Calculated properties

Compound, Symmetry, Method, Result
C4H6Ag2F6O7S2, "P-1, no. 2", r2SCAN+rVV10, second-order elastic constant C44 4.3 GPa; second-order elastic constant C55 8.3 GPa; second-order elastic constant C66 9.6 GPa; second-order elastic constant C14 -0.3 GPa; second-order elastic constant C15 -1.5 GPa; second-order elastic constant C16 -0.6 GPa
Rb4IrO4, "I4/m, no. 87", r²SCAN, E_f -1.3 eV atom⁻¹
Zr5Sn, "Cmmm, no. 65", r²SCAN, average imaginary part of the interband relative permittivity (800–2500 nm) 49
Tl3HoAs2O6, "P-3m1, no. 164", r²SCAN, As 4s orbital occupancy per atom 1.2; barycentre of the filled part of the As 4s band referenced to the valence band edge Ev -7.42 eV; As 4p orbital occupancy per atom 1.8; barycentre of the filled part of the As 4p band referenced to the valence band edge Ev -4.02 eV; O 2p orbital occupancy per atom 4.9; barycentre of the filled part of the O 2p band referenced to the valence band edge Ev -2.92 eV